DFT results

Q: What does Meep, on r2SCAN give for Sr2Ir2Cu in Immm?
A: The contrast for dense lines and spaces on the mask is 95.0 % and the mask's best-focus shift between two pitches is 11.2 nm.

Q: What does Meep, on r2SCAN give for Ca3CdSn3 in C2/m?
A: The contrast for dense lines and spaces on the mask is 92.8 % and the mask's best-focus shift between two pitches is 14.3 nm.